Simulation summary

a capacitor stack at 0 V (film: wurtzite ZnO (0001), both electrodes: N-terminated WN (0001)) (8 cation planes thick, NiAs-type WN strained to fit the film, abrupt single-domain model, at the interface that the polarization points away from) was studied in r2SCAN+rVV10 (remark: not checked against measurements; an electrode reconstructed), where its areal density of Zn(film)–N(electrode) contacts equals 3.7 per nm², its smallest interatomic separation between film-side Zn and electrode-side N equals 2.08 Å, its ⟨d⟩ of Zn(film)–N(electrode) contacts equals 2.08 Å, its areal density of O(film)–W(electrode) contacts equals 11.1 per nm², its smallest interatomic separation between film-side O and electrode-side W equals 2.12 Å and its ⟨d⟩ of O(film)–W(electrode) contacts equals 2.13 Å.